DFT results

crystal & space group & case & method & remark & result \\
\hline
ZrO2 (Pca2₁) & - & coherent (nucleation-free) switching with polar-spacer role reversal, (011) film, +3% biaxial strain & HSE06 on r2SCAN+rVV10 geometries & - & theoretical energy band gap (at the transition state) 5.8 eV \\
monoclinic HfO2 & P21/c & N on O's site next to Y on Hf's site, charge -1, spin 1/2, on the O site with 4 Hf at a mean 2.20 Å, about C1 symmetry, nucleus: O with 2 Hf at 2.00 to 2.08 Å and 1 Y at 2.16 Å, 2.67 Å from the atom with the most spin & DFT-HSE06 & this charge is never the stable one & principal component of A(¹⁷O) with the smallest absolute value -2.80 MHz; ¹⁷O A-tensor eigenvalue of intermediate magnitude -2.93 MHz; largest-magnitude principal value of the ¹⁷O hyperfine tensor -16.0 MHz; core-polarization contribution to the ¹⁷O isotropic hyperfine coupling constant 3.33 MHz \\
the reaction CoH(PF3)4* → CoH(PF3)3* + PF3* on Co/Si-terminated CoSi(100) precovered with 5.1 CH3 per nm² & - & 1.56 nm² cell & r2SCAN+rVV10//rev-vdW-DF2 & the same calculation in rev-vdW-DF2 missed its lab check on clean surfaces' barriers; only an estimate, as no saddle converged; the slab's lower magnetic state isn't used; the clean surface's value is doubtful & transition-state energy relative to that on the clean surface, both referenced to the gas phase 1.45 eV \\
alpha-GeSe & Pnma & vanadium (V, which isn't a vacancy) on Ge's site & r2SCAN+rVV10 with HSE06 band edges & less sure for a partly filled d or f shell; a charge may not be stable; this method missed its lab check & acceptor ionization energy (0/-) 1.34 eV; (0/-) acceptor level below the conduction band 0.02 eV; (-/2-) double acceptor level above the valence band 1.34 eV; (-/2-) double acceptor level below the conduction band 0.01 eV \\